DFT results

MoTl$_6$ (#225) was studied in vdW-DF, where its calculated electronic band gap equals 0.00 eV. Within LDA, PbHf$_3$O$_4$H$_6$ (#225) (at 12 GPa) is found to have a calculated electronic band gap of 1.37 eV. SnSeO$_5$ (#62) was studied in HSEsol, where its calculated electronic band gap equals 1.14 eV. Within HSEsol, AlB$_2$P$_3$ (#38) is found to have a calculated electronic band gap of 1.36 eV. Within AM05, Cu$_2$Cd$_2$N (#123) (at 6 GPa) is found to have a calculated electronic band gap of 0.00 eV. Within GGA-PBEsol, BaSc$_2$ZrS$_4$ (#12) (-0.75% biaxial strain in the (001) plane) is found to have a calculated electronic band gap of 0.00 eV. Within HSEsol, a two-dimensional crystal of RuBr$_3$ is found to have a calculated electronic band gap of 1.14 eV. WMoTeSe$_3$ (#1) (+1% uniaxial strain along [001]) was studied in optB88-vdW, where its calculated electronic band gap equals 0.79 eV. Within PBE+D3, InS (#160) (on the lattice of InSe) is found to have a calculated electronic band gap of 0.36 eV. As measured, unstrained InS (β, orthorhombic, Pnnm) has a band gap of 2.07 eV (indirect). Within GGA-PBEsol, TiZr2O6 (Immm) (at 6 GPa) is found to have a calculated electronic band gap of 1.77 eV. Si2GeSn (P3m1) (-1.5% biaxial strain in the (0001) plane) was studied in rVV10, where its calculated electronic band gap equals 0.00 eV. CuZnO$_2$ (#156) (at 10 GPa) was studied in GGA-PBEsol, where its calculated electronic band gap equals 0.00 eV. LiAgTaNbO$_6$ (#146) was studied in HSE06@PBE, where its calculated electronic band gap equals 4.09 eV. zinc-blende ZnSe (-2.25% biaxial strain in the (110) plane) was studied in GGA-PBEsol, where its calculated electronic band gap equals 1.21 eV. Experimentally, unstrained ZnSe (zincblende, F-43m) has a band gap of 2.7 eV (298 K). Within r²SCAN, Lu$_2$Ru$_3$Si$_5$ (#72) (on the lattice of Lu2Co3Si5) is found to have a calculated electronic band gap of 0.00 eV. Within GGA-PBEsol, GaAlN$_2$ (#156) (-1.5% biaxial strain in the (0001) plane) is found to have a calculated electronic band gap of 2.54 eV.